First-principles data

With GGA-PBEsol, we obtain for hexagonal Ba2CuAu (P63/mmc) (-1.5% uniaxial strain parallel to [1-100]) (remark: without LO-TO splitting) an ω_max(Γ) of 154 cm⁻¹.
With rVV10, we obtain for monoclinic PbBr3 (C2/m) ([100]–[010] shear strain: +3.38%) (remark: without LO-TO splitting) an ω_max(Γ) of 207 cm⁻¹.